Computed values

HfTiO4 (hafnium titanate) (Pmmm) / DFT-PBE / volume 11.7 Å³ per atom